## MoCoNi2Si5 (I-4m2), Ti substituting for Mo, 1 in 5
rev-vdW-DF2 results
DOS within ~0.4 eV of E<sub>F</sub>: 0.420 states/eV per atom

## Zr<sub>4</sub>InC<sub>2</sub>S (P-6m2), neutral vacancy on the sulfur sublattice (V<sub>S</sub>), 32-atom cell
r2SCAN+SOC results
DOS within ~0.4 eV of E<sub>F</sub>: 0.282 states/eV per atom

## Y<sub>3</sub>Sb (P1)
DFT-PBEsol results
DOS within ~0.4 eV of E<sub>F</sub>: 1.362 states/eV per atom

## Ba<sub>2</sub>MgAl<sub>7</sub> (P-4m2), neutral vacancy on the aluminum sublattice (V<sub>Al</sub>) (site 1 of 5), 30-atom cell
DFT-r2SCAN results
DOS within ~0.4 eV of E<sub>F</sub>: 0.375 states/eV per atom

## Zr<sub>4</sub>FeNi (I422), cobalt substitutional on iron (Co<sub>Fe</sub>), 1 in 4
SG4 results
DOS within ~0.4 eV of E<sub>F</sub>: 1.191 states/eV per atom

## NbW<sub>3</sub> (P4<sub>2</sub>/mmc), neutral vacancy on the tungsten sublattice (V<sub>W</sub>) (12-fold site), 32-atom cell
DFT-HSE06 results
DOS within ~0.4 eV of E<sub>F</sub>: 0.504 states/eV per atom

## Ni<sub>2</sub>ZrGe<sub>2</sub> (P4/nmm)
rev-vdW-DF2 results
DOS within ~0.4 eV of E<sub>F</sub>: 0.539 states/eV per atom

## CaGe<sub>2</sub> (P-3m1), neutral vacancy on the germanium sublattice (V<sub>Ge</sub>) (site 3 of 4), 36-atom cell
DFT-r2SCAN results
DOS within ~0.4 eV of E<sub>F</sub>: 0.181 states/eV per atom

## Mn2CoCuZn4 (Pmmm)
DFT-r2SCAN results
DOS within ~0.4 eV of E<sub>F</sub>: 0.428 states/eV per atom
spin polarisation in the vicinity of the Fermi level: -31.47 %
maximum spin magnetic moment on a single atom: 3.467 Bohr magnetons

## V5RuGa2 (P-4m2), Nb substituting for V (site 1 of 2), 1 in 20
vdW-DF2 results
DOS within ~0.4 eV of E<sub>F</sub>: 1.149 states/eV per atom

## ZrAgZn<sub>2</sub> (P4/mmm), copper substitutional on zinc (Cu<sub>Zn</sub>), 1 in 16
HISS results
DOS within ~0.4 eV of E<sub>F</sub>: 0.425 states/eV per atom

## La<sub>5</sub>Ga<sub>2</sub>Sn (I4/mcm), neutral vacancy on the lanthanum sublattice (V<sub>La</sub>) (14-fold site), 32-atom cell
WC results
DOS within ~0.4 eV of E<sub>F</sub>: 1.198 states/eV per atom

## ordered ZrSe<sub>0.25</sub>S<sub>0.75</sub> (I4mm)
SOGGA results
DOS within ~0.4 eV of E<sub>F</sub>: 0.595 states/eV per atom

## IrCuIn4 (Fmmm)
DFT-PBEsol results
DOS within ~0.4 eV of E<sub>F</sub>: 0.511 states/eV per atom

## PdSiGe<sub>2</sub>P<sub>2</sub> (P1)
DFT-r2SCAN results
DOS within ~0.4 eV of E<sub>F</sub>: 0.107 states/eV per atom
PdSi<sub>3</sub>P<sub>2</sub>–PdGe<sub>3</sub>P<sub>2</sub> mixing energy (P1 endmembers as reference): 12.16 meV atom⁻¹

## MgTi<sub>2</sub>Rh<sub>3</sub> (P4/mmm), neutral rhodium-on-titanium antisite defect (Rh<sub>Ti</sub>), 24-atom cell
r2SCAN+rVV10 results
DOS within ~0.4 eV of E<sub>F</sub>: 0.588 states/eV per atom

## Sr2Au3CuGa4 (C222), neutral Cu interstitial, 30-atom cell
r2SCAN+SOC results
DOS within ~0.4 eV of E<sub>F</sub>: 0.386 states/eV per atom

## MgPt<sub>7</sub>Sb<sub>2</sub>P<sub>2</sub> (C2/m)
DFT-PBEsol results
DOS within ~0.4 eV of E<sub>F</sub>: 0.386 states/eV per atom

## AgCuPS<sub>4</sub> (I-4), arsenic substitutional on phosphorus (As<sub>P</sub>), 1 in 5
HISS results
DOS within ~0.4 eV of E<sub>F</sub>: 0.480 states/eV per atom

## FeB<sub>4</sub> (P6<sub>3</sub>/mmc), aluminum substitutional on boron (Al<sub>B</sub>) (7-fold site), 1 in 32
DFT-r2SCAN results
DOS within ~0.4 eV of E<sub>F</sub>: 0.238 states/eV per atom
spin polarisation in the vicinity of the Fermi level: -15.47 %

## WV<sub>2</sub>O<sub>6</sub> (P4<sub>2</sub>/mnm), nitrogen substitutional on oxygen (N<sub>O</sub>) (site 2 of 2), 8.33% N
DFT (LDA) results
DOS within ~0.4 eV of E<sub>F</sub>: 0.574 states/eV per atom
spin polarisation in the vicinity of the Fermi level: 55.38 %
net magnetic moment of the simulation cell (spin only): 6.942 Bohr magnetons
maximum spin magnetic moment on a single atom: 1.587 Bohr magnetons

## CoSe (P-3m1), phosphorus substitutional on selenium (P<sub>Se</sub>), 1 in 18
HISS results
remark: doubtful: the cells may be in different spin or electronic states, so their differences needn't come from the stated change
DOS within ~0.4 eV of E<sub>F</sub>: 0.430 states/eV per atom

## ordered Sn<sub>0.0625</sub>Ge<sub>0.9375</sub> (P-42m), indium substitutional on germanium (In<sub>Ge</sub>) (site 1 of 6), 3.33% In
GFN1-xTB (tight binding) results
DOS within ~0.4 eV of E<sub>F</sub>: 0.127 states/eV per atom

## Pd<sub>3</sub>Te<sub>2</sub> (Cmcm), platinum substitutional on palladium (Pt<sub>Pd</sub>) (9-fold site), 16.7% Pt
r2SCAN-L results
DOS within ~0.4 eV of E<sub>F</sub>: 0.531 states/eV per atom

## Hf<sub>5</sub>BN<sub>4</sub> (I4/m), carbon substitutional on nitrogen (C<sub>N</sub>), 1 in 12
DFT-r2SCAN results
DOS within ~0.4 eV of E<sub>F</sub>: 0.221 states/eV per atom

## Fe<sub>2</sub>Co<sub>3</sub>Pd<sub>3</sub> (P-4m2), neutral iron-on-palladium antisite defect (Fe<sub>Pd</sub>) (next to 4 Co, 4 Fe and 4 Pd), 32-atom cell
DFT-PBEsol results
DOS within ~0.4 eV of E<sub>F</sub>: 0.877 states/eV per atom
spin polarisation in the vicinity of the Fermi level: -54.87 %
net magnetic moment of the simulation cell (spin only): 49.05 Bohr magnetons
maximum spin magnetic moment on a single atom: 2.974 Bohr magnetons

## Au (R-3m), neutral oxygen at an interstitial site (O<sub>i</sub>), 27-atom cell
rVV10 results
remark: doubtful
DOS within ~0.4 eV of E<sub>F</sub>: 0.274 states/eV per atom

## YCuSi (P6<sub>3</sub>/mmc)
DFT-HSE06 results
DOS within ~0.4 eV of E<sub>F</sub>: 0.322 states/eV per atom

## Ba2MgZn3Si4 (P-4m2)
BEEF-vdW results
DOS within ~0.4 eV of E<sub>F</sub>: 0.252 states/eV per atom

## La<sub>2</sub>Pt<sub>3</sub>AgGe<sub>4</sub> (C222), antimony substitutional on germanium (Sb<sub>Ge</sub>) (site 3 of 3), 1 in 12
HSE12s results
DOS within ~0.4 eV of E<sub>F</sub>: 0.328 states/eV per atom

## Ca<sub>3</sub>ZnCd<sub>3</sub> (Imm2)
DFT-r2SCAN results
DOS within ~0.4 eV of E<sub>F</sub>: 0.614 states/eV per atom
G<sub>H</sub>: 17.53 GPa
polycrystalline Young's modulus (Hill): 45.06 GPa
Ca<sub>3</sub>Zn<sub>4</sub>–Ca<sub>3</sub>Cd<sub>4</sub> mixing energy (Immm endmembers as reference): 2.478 meV atom⁻¹
polycrystalline Poisson's ratio ν (Hill average): 0.285
longitudinal sound velocity v<sub>l</sub> (polycrystalline): 3.567 km/s

## LaRh<sub>2</sub>GaGe (I4mm)
SCAN+rVV10 results
DOS within ~0.4 eV of E<sub>F</sub>: 0.451 states/eV per atom